Computed values

| formula | system | method | remark | As 3d ΔBE (initial state, defective minus perfect crystal, 11-atom average at 4.0 Å from the defect center) [eV] |
|---|---|---|---|---|
| cubic gallium arsenide | Si incorporated on the As sublattice, q = -1 | r2SCAN | such values missed their lab check; one k-point can split like atoms by about 0.3 eV | -0.27 |